Calculated properties

PtAg15 (P-6m2) by DFT-r2SCAN -> crystal density 10.96 g/cm³, average nearest-neighbor distance 2.880 Å, a-axis lattice constant 5.786 Å, length of lattice vector c 9.472 Å, ⟨d⟩ from the Ag site to its 12 NNs 2.896 Å
InAl5As5Sb (Cm), [010] axis strained uniaxially by -0.8% by B1WC -> calculated energy band gap 1.66 eV
W2Pt4Ni3 (C2/m), [100] axis strained uniaxially by +2.4% by DFT-r2SCAN -> average DOS within approximately ±0.2 eV of the Fermi level 0.448 states/eV per atom, elastic strain energy 6.349 meV atom⁻¹, uniaxial stress (+ tensile, − compressive) 6.039 GPa
Cs3TiF6 (I4/mmm) by DFT-PBEsol -> spectral reflectance at 589 nm 5.577 %, refractive index n (λ = 589 nm) 1.617, k at 589 nm 0.029, refractive index n (λ = 193 nm) 1.902, k at 193 nm 0.202
Ir3Al (I4/mcm) by LAK -> average volume per atom 14.4 Å³ per atom
Pb5Se4Te (P-3m1) by PET-OMat-S (machine-learned potential) -> bulk modulus K 35 GPa
hafnium triselenide (Cmcm), +1% equibiaxial strain in (010) by r2SCAN+D3(BJ) -> average volume per atom 24.2 Å³ per atom
C6H4BrNO2 (P-1), at 1.5 GPa by HSE06+D3 -> calculated minimum vertical band gap 4.209 eV, hole conductivity effective mass (directional harmonic mean) 2.632 m₀
SbB4N5 (I-4) by SevenNet-l3i5 (machine-learned potential) -> enthalpy of formation -0.42 eV/atom
TiNbCo2Si4 (P-4m2) by HSEsol (remark: doubtful: the average over energy may be far from the value at the Fermi level itself, and can even change the other way) -> average DOS within approximately ±0.2 eV of the Fermi level 0.452 states/eV per atom
NbW4 (I4/m) by DFT-PBEsol -> softest optical mode frequency at q = 0 (negative if unstable) 144.4 cm⁻¹
SrCu2O4 (I41/a), +2.4% [110]/[001] shear strain by DFT-PBEsol -> elastic strain energy 0.999 meV atom⁻¹, τ 1.112 GPa